HSE06 gives the Hf<sub>Al</sub>-Si<sub>Al</sub> complex in α-Al<sub>2</sub>O<sub>3</sub> in R-3c, rhombohedral (in its lowest form at each charge) (remark: not checked against measurements) an algebraically smallest eigenvalue of P<sub>ij</sub>, the elastic dipole tensor, in the 0 charge state (positive if the crystal expands) of 22.7 eV, an intermediate eigenvalue of the elastic dipole tensor in charge state 0 (positive for lattice expansion) of 28.9 eV and an elastic dipole tensor, max. principal value (q = 0, > 0 for expansion) of 28.9 eV.
r2SCAN predicts that the Ca<sub>Hf</sub>-Li<sub>i</sub> complex in m-HfO<sub>2</sub> (in its lowest form at each charge) (remark: not checked against measurements) has a lowest diagonal component of the elastic dipole tensor in its principal axes, for charge state -1 and a Fermi level at the valence band edge (positive if it swells the crystal) of 6.4 eV, an elastic dipole P<sub>mid</sub> (intermediate eigenvalue, positive for outward expansion of the crystal), charge -1, E<sub>F</sub> = VBM of 9.3 eV and a highest principal component of the elastic dipole tensor, P<sub>max</sub> (charge state -1, Fermi level at the valence band maximum, positive for expansion of the host) of 17.5 eV.